Simulation summary

| crystal | space group | case | method | remark | result |
|---|---|---|---|---|---|
| single C atom inserted into amorphous W2N | - | one supercell, highest-energy transition state of the easiest percolating path, with W atoms at 1.92, 1.99 and 2.01 Å | r2SCAN meta-GGA | a learned potential made the glass | Bader charge of C -1.16 e; rough partial volume of C 7.9 Å³; largest displacement of a host atom (one of N) 0.26 Å |
| 4H-SiC | P63mc | interstitial C next to interstitial H, 4H polytype, charge +1, on the C site with 4 Si at 1.88 to 1.90 Å | r2SCAN meta-GGA | - | Bader charge of C (one atom 0.5 Å from the defect's centre) -1.04 e; Bader charge of C (one atom 1.6 Å from the defect's centre) -1.31 e; Bader charge of Si (mean over 2 atoms 2.0 Å from the defect's centre) 2.74 e; Bader charge of Si (one atom 2.2 Å from the defect's centre) 2.75 e; Bader charge of C (mean over 2 atoms 2.3 Å from the defect's centre) -2.68 e; Bader charge of Si (mean over 3 atoms 2.7 Å from the defect's centre) 2.72 e |
| bare CoSi2(111), ending in a Si-Co-Si trilayer | - | C atom (in C8H21N2Si; bonded to 3 H and C; one of 4 alike) of reacted SiH2(NEt2)2 (split into C8H21N2Si (on Co and Si) and H (on Co)), coverage 0.91 per nm² | r2SCAN on r2SCAN+rVV10 geometries | other products may be lower | Bader charge of C (ground state) 0.00 e; range of the initial-state C 1s shifts over the like atoms (highest less lowest) 0.33 eV |
| H-terminated Si0.5Ge0.5(100)-(2×1) (one H per dimer atom) | - | C atom (in C9H24HfN3; bonded to 3 H and C; one of 3 alike) of the adsorbed product of the step Si-H* + Hf(NEtMe)4 → Si-Hf(NEtMe)3* + HNEtMe, surface coverage 0.82 nm⁻² | r2SCAN on r2SCAN+rVV10 geometries | one random arrangement of the alloy; the product may have lower forms | Bader charge of C (ground state) 0.00 e; Bader charge of C (with the core hole, counting its charge) -1.09 e; adsorbate's gain of Bader electrons with the core hole (which overstates the charge transfer) 0.13; range of the initial-state C 1s shifts over the like atoms (highest less lowest) 0.13 eV |
| surface of dried amorphous SiO2, with exposed Si atoms under strain and 1.4 free OH per square nanometre | - | C atom (in C6H16NSi; bonded to 3 H and C; one of 4 alike) of reacted SiH3(NiPr2) (split into C6H16NSi (on O) and H (on Si)), surface coverage 0.69 nm⁻² | r2SCAN on r2SCAN+rVV10 geometries | one small patch, and a learned potential made the glass; the surface is metastable, as it has a lower form; other products may be lower | Bader charge of C (ground state) -0.04 e; Bader charge of C (with the core hole, counting its charge) -1.11 e; adsorbate's gain of Bader electrons with the core hole (which overstates the charge transfer) 0.06; range of the initial-state C 1s shifts over the like atoms (highest less lowest) 0.24 eV |
| bare monoclinic ZrO2(-111) | - | C atom (in C3H9Si; bonded to 3 H and Si; one of 3 alike) of the adsorbed product of the step SiMe3(NMe2) → SiMe3* + NMe2*, coverage 0.75 per nm² | r2SCAN on r2SCAN+rVV10 geometries | the product may have lower forms | Bader charge of C (ground state) -0.78 e; Bader charge of C (with the core hole, counting its charge) -1.42 e; adsorbate's gain of Bader electrons with the core hole (which overstates the charge transfer) 0.13; range of the initial-state C 1s shifts over the like atoms (highest less lowest) 0.11 eV |
| bare AlN(10-10) | - | C atom (in C5H7O2; bonded to H and 2 C) of reacted acetylacetone (enol) (split into C5H7O2 (on Al and N) and H (on N)), coverage 1.08 per nm² | r2SCAN on r2SCAN+rVV10 geometries | other products may be lower | Bader charge of C (ground state) 0.09 e; Bader charge of C (with the core hole, counting its charge) -1.22 e; adsorbate's gain of Bader electrons with the core hole (which overstates the charge transfer) 0.20 |
| Mo(110) (clean surface) | - | C atom (in CH3O; bonded to 3 H and O) of reacted MeOH (split into CH3O (on Mo) and H (on Mo)), surface coverage 0.89 nm⁻² | r2SCAN on r2SCAN+rVV10 geometries | other products may be lower | Bader charge of C (ground state) 0.40 e; Bader charge of C (with the core hole, counting its charge) -0.64 e; adsorbate's gain of Bader electrons with the core hole (which overstates the charge transfer) 0.45 |